BaBiIO₆ in P312 by r²SCAN → per-atom electron population of the occupied Ba(5p) states 5.9, centroid of the occupied Ba 5p PDOS (E_VBM = 0) -10.96 eV, per-atom electron population of the occupied Bi(6s) states 1.9, centroid of the occupied Bi 6s PDOS (E_VBM = 0) -7.89 eV, per-atom electron population of the occupied Bi(6p) states 1.3, centroid of the occupied Bi 6p PDOS (E_VBM = 0) -3.90 eV
Ca5YAu6 in Immm by r²SCAN → per-atom electron population of the occupied Y(4d) states 2.4, occupied Y 4d band center relative to the Fermi level -2.51 eV, per-atom electron population of the occupied Au(5d) states 9.8, occupied Au 5d band center relative to the Fermi level -4.78 eV
KMnInBr₄ in P2₁/m by r2SCAN+U+rVV10 → per-atom electron population of the occupied K(3p) states 6.0, centroid of the occupied K 3p PDOS (E_VBM = 0) -12.75 eV, per-atom electron population of the occupied Mn(3d) states 5.2, centroid of the occupied Mn 3d PDOS (E_VBM = 0) -3.31 eV, per-atom electron population of the occupied In(5s) states 2.0, centroid of the occupied In 5s PDOS (E_VBM = 0) -2.10 eV
Cs₆RaBr₈ in R3̄ by r2SCAN+rVV10 → per-atom electron population of the occupied Cs(5p) states 6.0, centroid of the occupied Cs 5p PDOS (E_VBM = 0) -6.59 eV, per-atom electron population of the occupied Br(4p) states 5.8, centroid of the occupied Br 4p PDOS (E_VBM = 0) -0.67 eV
Mg2Pt3Al in P-3m1 by r²SCAN → per-atom electron population of the occupied Pt(5d) states 9.3, occupied Pt 5d band center relative to the Fermi level -3.75 eV, per-atom electron population of the occupied Al(3p) states 2.6, occupied Al 3p band center relative to the Fermi level -4.45 eV
ScMgRu₄Ga₂ in P4/mmm by r²SCAN → per-atom electron population of the occupied Ga(4p) states 2.3, occupied Ga 4p band center relative to the Fermi level -3.16 eV
BiMnRuO₆ in P4₂nm by r2SCAN+U → per-atom electron population of the occupied Bi(6s) states 1.3, occupied Bi 6s band center relative to the Fermi level -9.37 eV, per-atom electron population of the occupied Bi(6p) states 1.1, occupied Bi 6p band center relative to the Fermi level -5.61 eV, per-atom electron population of the occupied Mn(3d) states 4.9, occupied Mn 3d band center relative to the Fermi level -4.32 eV
In₃Te in Pmmn by r2SCAN+rVV10 → per-atom electron population of the occupied In(5s) states 1.4, occupied In 5s band center relative to the Fermi level -4.44 eV, per-atom electron population of the occupied In(5p) states 1.5, per-atom electron population of the occupied Te(5s) states 1.8, occupied Te 5s band center relative to the Fermi level -11.19 eV, per-atom electron population of the occupied Te(5p) states 4.2